DFT results

Task: estimate the HSE12s result for AlNiAgTi [F$\bar{4}$3m, No. 216].
Answer: N(E) within ~0.2 eV of E$_{F}$ 0.390 states/eV per atom and average Fermi velocity 4.992 10⁵ m/s